Simulation summary

When Ru2CrGe [Fm-3m] is calculated with r²SCAN, the net magnetic moment μ is 0.0 Bohr magnetons per atom.